Calculated properties

crystal, case, method, remark, "lg θ_eq for molecular adsorption at 250 °C, with no reactions considered"
bare Ru(0001), "tetrakis(ethylmethylamido)hafnium adsorbed on a full inhibitor layer of butanethiol (bound by BuSH → C4H9S* + ½ H2; 5.7 per nm²), less one molecule per cell,, 1.57 nm² cell, gas at 10 Pa", transition-state theory on r2SCAN+rVV10, not checked against measurements; with estimated vibrations, -10.4
a-HfO2 (6.7 OH/nm²), "MoO2Br2 adsorbed, in-plane cell area 1.19 nm², pressure of the gas 10 Pa", transition-state theory on r2SCAN+rVV10, not checked against measurements; one patch of a glass that a learned potential made, 0.0